Computed values

crystal; space group; theory; remark; top zone-centre optical mode [1/cm]
CuGa3As2Se2; P-4m2, No. 115; DFT (r2SCAN); without LO-TO splitting; 277
cubic HfP2O7; Pa-3, No. 205; DFT (r2SCAN); "has imaginary modes; without LO-TO splitting"; 1294
TiF4; C2/c, No. 15; r²SCAN+rVV10; without LO-TO splitting; 790
Ba2Sr(BO3)2; C2/m, No. 12; DFT (r2SCAN); without LO-TO splitting; 1229
Sr2CaTe3; Immm, No. 71; r²SCAN+rVV10; without LO-TO splitting; 172
TiS2; P63mc; r²SCAN+rVV10; without LO-TO splitting; 400
Sr2TaMoO6; Fm-3m; r²SCAN+U; "has imaginary modes; without LO-TO splitting"; 866
Ta4FeP; P4/mcc, No. 124; DFT (r2SCAN); without LO-TO splitting; 363
YSc3O6; P21/m; DFT (r2SCAN); without LO-TO splitting; 681
CaMgSn; P-62m; DFT (r2SCAN); without LO-TO splitting; 259
Cu(BF4)2; C2/m, No. 12; r²SCAN+rVV10; without LO-TO splitting; 1257
LaHfF7; P21, No. 4; DFT (r2SCAN); without LO-TO splitting; 632